Simulation summary

The (11-20) surface of Hg2PBr (space group R3m) (8.7 Å film) was studied in PBE, where its surface energy equals 0.02 J/m². Within LDA, a (11-20)-oriented surface of TlBiSeTe (space group R3m) (6.5 Å film) (remark: doubtful: it includes the strain energy of another functional's geometry) is found to have a surface energy of 0.55 J/m². A (100)-oriented surface of GeSiO4 (space group Pmn21) (8.4 Å film) was studied in PBE (remark: doubtful: it includes the strain energy of another functional's geometry), where its surface energy equals 1.90 J/m². Within PET-OMAD-S (machine-learned potential), a (001)-oriented surface of PtSn4 (space group Ccce) (6.4 Å film) is found to have a surface energy of 0.76 J/m². The (10-10) surface of AuAgSn2 (space group P-3m1) (11.2 Å film) was studied in PBE (remark: doubtful: it includes the strain energy of another functional's geometry), where its surface energy equals 0.66 J/m². Within WC, a (010)-oriented surface of Ba2GeSi (space group Amm2) (10.0 Å film) (remark: doubtful: it includes the strain energy of another functional's geometry) is found to have a surface energy of 0.82 J/m². Within MACE-MPA-0 (machine-learned potential), the (001) surface of MoGe2 (space group Pnma) (12.8 Å film) is found to have a surface energy of 1.96 J/m². The (001) surface of HfSiO4 (space group P21/c) (5.0 Å film) was studied in PBEsol (remark: doubtful: it includes the strain energy of another functional's geometry), where its surface energy equals 1.14 J/m². A (0001)-oriented surface of beta-tin(IV) nitride (space group P63/m) (3.4 Å film) was studied in MACE-MPA-0 (machine-learned potential), where its surface energy equals 0.84 J/m². The (11-20) surface of InGaN2 (space group R3m) (10.1 Å film) was studied in PBE (remark: doubtful: it includes the strain energy of another functional's geometry), where its surface energy equals 1.28 J/m². A (11-20)-oriented surface of Pb2SSe (space group P3m1) (10.1 Å film) was studied in MACE-MPA-0 (machine-learned potential), where its surface energy equals 0.10 J/m². A (11-20)-oriented surface of Mg3ZnO4 (space group P3m1) (4.8 Å film) was studied in revPBE (remark: doubtful: it includes the strain energy of another functional's geometry), where its surface energy equals 1.29 J/m². A (100)-oriented surface of Li2Sn5 (space group P4/mbm) (15.3 Å film) was studied in PBEsol, where its surface energy equals 0.57 J/m². A (010)-oriented surface of ZrTiSi2 (space group P21/m) (5.6 Å film) was studied in rVV10 (remark: doubtful: it includes the strain energy of another functional's geometry), where its surface energy equals 1.89 J/m². As measured, Bi (phase not stated) has a mean surface energy of 0.5 J/m² (513 K). The (11-20) surface of rhombohedral Bi (space group R-3m) (9.2 Å film) was studied in SevenNet-0 (machine-learned potential), where its surface energy equals 0.20 J/m². A (001)-oriented surface of face-centered cubic ruthenium metal (3.7 Å film) was studied in LDA, where its surface energy equals 3.52 J/m².